Computed values

vdW-DF-C09 predicts that TaNbN2 [P-6m2] has a V/N of 10.7 Å³ per atom.
RPBE gives Ti2CGe MAX phase [P6_3/mmc, hexagonal] (-0.75% uniaxial strain along [0001]) a V/N of 13.7 Å³ per atom.
PET-OMat-S (machine-learned potential) predicts that HfNb2C (hafnium niobium carbide) [P6_3/mmc, hexagonal] has a V/N of 16.3 Å³ per atom.
AM05+SOC predicts that AlB3N4 [P-43m, cubic] has a V/N of 7.0 Å³ per atom.